[PET-OMat-S (machine-learned potential)] Ti₂TaZn in #123: energy of formation = -0.09 eV/atom
[vdW-DF2] Cu₃Si₂ in #166: energy of formation = 0.32 eV/atom
[DFT-r2SCAN] TlCdSbCl6 in P312: energy of formation = -1.17 eV/atom
[rSCAN] MgHf₃N₄ in #221: energy of formation = -1.95 eV/atom
[SCAN+rVV10] Be₂Si₂P₃Sb in #5: energy of formation = -0.28 eV/atom
[r²SCAN+D3(BJ)] LiCd₂InSe₂S₂ in #42 (remark: doubtful: it includes the strain energy of another functional's geometry): energy of formation = -0.95 eV/atom
[DFT-PBEsol] strontium superoxide in #10: energy of formation = -1.03 eV/atom
[DFT-PBEsol] CaMgAl in #189: energy of formation = -0.17 eV/atom
[PBEsol+D3(BJ)] In5P2As3 in I-4m2 (remark: doubtful: it includes the strain energy of another functional's geometry): energy of formation = -0.12 eV/atom
[DFT-r2SCAN] RbNaCaH₄ in #107: energy of formation = -0.34 eV/atom
[MS-PBEl] Ti₂NiH₂ in #139: energy of formation = -0.40 eV/atom
[MS2] ordered ZnSe₀.₄Te₀.₆ in #119: energy of formation = -0.49 eV/atom
[DFT-r2SCAN] GaB₃Sb₂As₂ in #8: energy of formation = 0.20 eV/atom
[mBEEF] ZrCu₂Hg in #225: energy of formation = -0.21 eV/atom
[MACE-MPA-0 (machine-learned potential)] La₂RuSe in #123: energy of formation = -0.97 eV/atom
[DFT-PBEsol] TiPt6Si4 in P-6m2: energy of formation = -0.73 eV/atom